* Cu2CdGeSe2Te2 (P1, no. 1), ordered P1 structure with 50% unlike-atom pairs: PET-MAD-S 1.6 (machine-learned potential) compression modulus 52 GPa
* Mn7Si (Fm-3m): PET-OMat-S (machine-learned potential) compression modulus 116 GPa
* LaTiAl2O6 (P-3m1, no. 164): MACE-MPA-0 (machine-learned potential) compression modulus 153 GPa
* Sr2Ag4Si3 (I-4m2, no. 119): PET-OMat-S (machine-learned potential) compression modulus 59 GPa
* La3Pd4Zn4 (Immm, no. 71): r2SCAN meta-GGA compression modulus 86 GPa
* Hf6NO (R-3, no. 148): DFT (PBEsol) compression modulus 159 GPa
* Sc3Ru2Zn4 (C2/m, no. 12): PET-OMat-S (machine-learned potential) compression modulus 94 GPa
* Na2HI (P4/mmm, no. 123): PBEsol+D3 compression modulus 20 GPa
* CaAl2As2 (P63/mmc, no. 194): r2SCAN meta-GGA compression modulus 65 GPa
* Ca4ZnO5 (I4, no. 79): rigid-ion Morse (force field) compression modulus 119 GPa
* Mo2CrMn (Fm-3m, no. 225): r2SCAN meta-GGA compression modulus 276 GPa
* MgHgPb2As4 (I-4, no. 82): DFT (PBEsol) compression modulus 48 GPa
* Ag3In4 (C2/m, no. 12): SevenNet-0 (machine-learned potential) compression modulus 49 GPa
* Ba2CdSeO6 (Fm-3m): DFT-LDA compression modulus 133 GPa
* Mn5Pd (P-62m): SevenNet-l3i5 (machine-learned potential) compression modulus 279 GPa
* CaNiSi3 (Cmmm, no. 65): DFT (PBEsol) compression modulus 106 GPa